## surface reaction cyclo[C(CH3)(O)CHCHCHCH]* → (MeCp)* + O* over the (100) surface of Rh
harmonic transition-state theory on RPBE//rev-vdW-DF2 results
log10 of the forward rate constant in s⁻¹ (200 °C): 6.2
log10 of the forward rate constant in s⁻¹ (300 °C): 7.5
log10 of the forward rate constant in s⁻¹ (400 °C): 8.4
log10 of the backward rate constant in s⁻¹ (300 °C, per site at unit coverages): 0.2

## elementary step CH3OH* → CH3* + OH* over Ru(0001) in the presence of 2.9 preadsorbed PF3 species per nm², 1.02 nm² cell
harmonic transition-state theory on r2SCAN+rVV10//rev-vdW-DF2 results
remark: the same calculation in rev-vdW-DF2 missed its lab check on clean surfaces' barriers; the program warned about an electronic state
log10 of the forward rate constant in s⁻¹ (200 °C): -3.2
log10 of the forward rate constant in s⁻¹ (300 °C): -0.3
log10 of the forward rate constant in s⁻¹ (400 °C): 1.8
log10 of the backward rate constant in s⁻¹ (300 °C, per site at unit coverages): -9.4
log10 of the reaction probability per collision from the gas (300 °C, if the layer doesn't block it): -7.6